{"formula": "Cl-loss channel forming CBr2⁻ in DEA to gaseous CClBr2", "xc": "r2SCAN-D4//ωB97X-D3(BJ)", "remark": "not checked against measurements", "0 K thermochemical threshold energy [eV]": 1.02}
{"formula": "gas-phase dissociative electron attachment e⁻ + Si(CH2SiMe3)Cl3 → SiCl3⁻ + CH2SiMe3", "xc": "PBE0-D3(BJ)//ωB97X-D3(BJ)", "remark": "not checked against measurements", "0 K thermochemical threshold energy [eV]": 1.14}